- β-HgS (space group F-43m), (100) surface, ending in half a plane of Hg over S: r2SCAN+rVV10 shift of the outer Hg atoms toward the vacuum, relative to the slab midplane -1.21 Å